Calculated properties

At the PBE0-D3(BJ)//ωB97X-D3(BJ) level, dissociative electron capture by gaseous CH3CCl3 to give CH3CCl2⁻ and atomic chlorine (parent molecule: 1,1,1-trichloroethane) (remark: not checked against measurements) shows a thermochemical threshold energy at 0 K of 1.96 eV.